## Rb₅Br₄F (I4)
r2SCAN+rVV10 shifted to the HSE06 gap results
long-wavelength refractive index: 1.58
ε_inf: 2.51
RI at 589 nm: 1.60
birefringence in the long-wavelength limit: 0.000
birefringence Δn at 589 nm: 0.000
Vd: 41

## RbSeF₆ (R3̄m)
r2SCAN shifted to the HSE06 gap results
long-wavelength refractive index: 1.58
ε_inf: 2.49
RI at 589 nm: 1.24
birefringence in the long-wavelength limit: 0.033
birefringence Δn at 589 nm: 0.173
E_onset (direct absorption, α = 1/μm): 1.78 eV

## Ag₂CuCdCl₆ (silver copper cadmium chloride) (P1)
r2SCAN shifted to the HSE06 gap results
long-wavelength refractive index: 2.10
ε_inf: 4.39
RI at 589 nm: 2.18
birefringence in the long-wavelength limit: 0.327
birefringence Δn at 589 nm: 0.419
E_onset (direct absorption, α = 1/μm): 2.01 eV

## KRe₂O₄F₇ (P2/c)
r2SCAN+rVV10 shifted to the HSE06 gap results
long-wavelength refractive index: 1.80
ε_inf: 3.24
RI at 589 nm: 1.84
birefringence in the long-wavelength limit: 0.100
birefringence Δn at 589 nm: 0.111
Vd: 31